Ge5Si11 in Cm, substitutional N impurity at the Ge site, site 2a at 0.53 0 0.61
functional: r2SCAN with HSE06 band edges
(1+/0) donor level above the valence band: 0.09 eV
(1+/0) donor level below the conduction band: 0.96 eV
(0/1-) acceptor level above the valence band: 0.72 eV
(0/1-) acceptor level below the conduction band: 0.33 eV

Rb8ZrMo6O24 in C2/m, (110) face, terminated by O over Rb and 2 O, from the bulk band edges
functional: DFT (r2SCAN)
E_vac − E_CBM: 2.5 eV

cubic zinc sulfide, substitutional Al impurity at the Zn site neighboring a vacancy on the Zn sublattice
functional: hybrid DFT (HSE06)
remark: shallow levels aren't counted
lowest stable net charge: -1 e

NaBr·2H2O in P2_1/c, Br self-interstitial, in the growth that favours it most
functional: r2SCAN+rVV10 with HSE06 band edges
formation energy E_f of the defect with charge +1 for a Fermi level at the top of the valence band: 0.55 eV
formation energy E_f of the defect with charge 0 for a Fermi level at the top of the valence band: 2.37 eV
formation energy E_f of the defect with charge -1 for a Fermi level at the top of the valence band: 4.47 eV

21R-silicon carbide, substitutional Al impurity at the C site, site 3a at 0 0 0.27, in the growth that favours it most
functional: r2SCAN with HSE06 band edges
remark: further charges may be stable
defect formation energy E^f for a mid-gap Fermi level: 7.20 eV

Fe(SeO3)F in P2_1/c, (001) face, terminated by O over Se
functional: r2SCAN+U
μ_loc (topmost Fe atoms): 3.96 μ_B

MnAlSi in I4mm, Al vacancy, in the growth that favours it most
functional: r2SCAN with HSE06 band edges
formation energy E_f of the defect with charge 0 for a Fermi level at the top of the valence band: 5.23 eV
formation energy E_f of the defect with charge -1 for a Fermi level at the top of the valence band: 5.24 eV
formation energy E_f of the defect with charge -2 for a Fermi level at the top of the valence band: 5.28 eV
formation energy E_f of the defect with charge -3 for a Fermi level at the top of the valence band: 5.36 eV

BN in F-43m, C on B's site next to C on N's site
functional: DFT (r2SCAN)
(1+/0) donor level above the valence band: -0.15 eV